First-principles data

Ba4MgIn(110) in No. 123 (d_slab = 6.0 Å) was studied in r²SCAN+SOC (remark: doubtful), where its DOS near EF (about ±0.2 eV) equals 1.139 states/eV per atom.

Within r2SCAN, the (110) surface of Y5Pd4Ga in P4/mmm (7.4 Å film) is found to have a DOS near EF (about ±0.2 eV) of 0.698 states/eV per atom.

NbCoP(100) in No. 62 (d_slab = 6.1 Å) was studied in r²SCAN+rVV10, where its DOS near EF (about ±0.2 eV) equals 0.820 states/eV per atom.

BaGa3(10-11) in No. 194 (d_slab = 10.9 Å) was studied in r2SCAN, where its DOS near EF (about ±0.2 eV) equals 0.435 states/eV per atom.

Within rev-vdW-DF2, a (001)-cut slab of BaSnBi2 (thickness: approx. 9 Å, indexing: ordered cell, substitution: As for outermost Bi) (remark: doubtful: the cells may differ in a second way, such as a distortion that only some of them made, so their differences needn't come from the stated change) is found to have a DOS near EF (about ±0.2 eV) of 0.592 states/eV per atom.

Mg2Sc2Pt3 in No. 166 was studied in PBEsol, where its DOS near EF (about ±0.2 eV) equals 0.529 states/eV per atom, its VRH shear modulus G equals 41.16 GPa, its aggregate Young's modulus Y (VRH) equals 109.7 GPa, its elastic stiffness c11 equals 177.8 GPa, its elastic stiffness c12 equals 96.53 GPa and its elastic stiffness c13 equals 71.22 GPa.

PdAuAl4(101) in No. 123 (d_slab = 6.9 Å) was studied in TM, where its DOS near EF (about ±0.2 eV) equals 0.556 states/eV per atom.

The (110) surface of LaUAs2 in P4/mmm (5.9 Å film) was studied in PBEsol, where its DOS near EF (about ±0.2 eV) equals 1.682 states/eV per atom, its spin polarization near the Fermi level equals 90.45 % and its largest local spin magnetic moment μ_spin equals 2.246 Bohr magnetons.

Within vdW-DF-cx, WPtNi(100) in No. 107 (d_slab = 5.4 Å) is found to have a DOS near EF (about ±0.2 eV) of 1.136 states/eV per atom.

Within r²SCAN+rVV10, Ni6ZnGa8(10-11) in No. 148 (d_slab = 11.1 Å) is found to have a DOS near EF (about ±0.2 eV) of 0.411 states/eV per atom.

Within PBEsol, V4SiSe8(001) in No. 216 (d_slab = 14.9 Å) is found to have a DOS near EF (about ±0.2 eV) of 0.425 states/eV per atom, a spin polarization near the Fermi level of -20.73 % and a largest local spin magnetic moment μ_spin of 0.987 Bohr magnetons.

Within PBEsol, RhCo4(001) in No. 139 (d_slab = 8.7 Å) is found to have a DOS near EF (about ±0.2 eV) of 1.286 states/eV per atom, a spin polarization near the Fermi level of -42.44 % and a largest local spin magnetic moment μ_spin of 1.899 Bohr magnetons.

Within HSE06, Ru2NiCu in No. 123 is found to have a DOS near EF (about ±0.2 eV) of 0.728 states/eV per atom and a mean Fermi speed of 4.894 10⁵ m/s.

A 2D sheet of germanium monotelluride (GeTe) in No. 166 (4 layers thick) was studied in r²SCAN+rVV10, where its DOS near EF (about ±0.2 eV) equals 0.042 states/eV per atom.

Au3Ag7(100) in No. 12 (d_slab = 7.9 Å) was studied in PBEsol, where its DOS near EF (about ±0.2 eV) equals 0.304 states/eV per atom.

Within PBEsol, Co2Cu2Al(10-11) in No. 166 (d_slab = 6.6 Å) is found to have a DOS near EF (about ±0.2 eV) of 0.900 states/eV per atom, a spin polarization near the Fermi level of -46.16 % and a largest local spin magnetic moment μ_spin of 1.484 Bohr magnetons.

Y2ScRh3 in No. 65 was studied in r²SCAN+SOC (remark: doubtful), where its DOS near EF (about ±0.2 eV) equals 0.372 states/eV per atom.

Within optB88-vdW, CaCuAl(100) in No. 139 (d_slab = 8.6 Å) (remark: doubtful) is found to have a DOS near EF (about ±0.2 eV) of 0.473 states/eV per atom.

Ag4Zn(110) in No. 12 (d_slab = 10.2 Å) was studied in PBEsol, where its DOS near EF (about ±0.2 eV) equals 0.324 states/eV per atom.

IrRhCoAl3(110) in No. 99 (d_slab = 8.3 Å) was studied in LDA, where its DOS near EF (about ±0.2 eV) equals 0.581 states/eV per atom, its spin polarization near the Fermi level equals -7.51 % and its largest local spin magnetic moment μ_spin equals 0.163 Bohr magnetons.

A 2D sheet of 1T-hafnium(IV) telluride in No. 164 (3 layers thick) was studied in rev-vdW-DF2, where its DOS near EF (about ±0.2 eV) equals 0.269 states/eV per atom.

Within r2SCAN, a (101) film of Ti3Ir2Pt (about 11 Å thick ({301} on the underlying tetragonal axes), with Rh for the outermost Ir) is found to have a DOS near EF (about ±0.2 eV) of 0.847 states/eV per atom.

PtNi3Al6(11-20) in No. 156 (d_slab = 4.1 Å) was studied in SG4, where its DOS near EF (about ±0.2 eV) equals 0.753 states/eV per atom.

Ca3CuIn3Si2(10-10) in No. 189 (d_slab = 12.5 Å) was studied in PBEsol, where its DOS near EF (about ±0.2 eV) equals 0.332 states/eV per atom.

SrY4Se5(100) in No. 12 (d_slab = 11.8 Å) was studied in PBEsol, where its DOS near EF (about ±0.2 eV) equals 0.442 states/eV per atom.

Within vdW-DF3-opt2, a (11-20)-cut slab of Cs3Rb3Bi2 (approximately 10 Å thick) is found to have a DOS near EF (about ±0.2 eV) of 0.888 states/eV per atom.

Cu8Al in No. 139 was studied in WC, where its DOS near EF (about ±0.2 eV) equals 0.324 states/eV per atom.

Ni3AuInBi(11-20) in No. 156 (d_slab = 4.4 Å) was studied in PBEsol, where its DOS near EF (about ±0.2 eV) equals 0.873 states/eV per atom.

Within HISS, a (100) film of SrCu2As2 (about 11 Å thick (on the ordered crystal's own axes)) is found to have a DOS near EF (about ±0.2 eV) of 0.250 states/eV per atom.

Within r²SCAN+rVV10, YZr4Ru5 in No. 123 is found to have a DOS near EF (about ±0.2 eV) of 0.262 states/eV per atom.

Within r2SCAN, Mg2Pd4In3(11-20) in No. 164 (d_slab = 4.5 Å) (remark: doubtful) is found to have a DOS near EF (about ±0.2 eV) of 0.451 states/eV per atom.

Within MVS, ZrPtSi(10-10) in No. 186 (d_slab = 14.6 Å) is found to have a DOS near EF (about ±0.2 eV) of 0.409 states/eV per atom.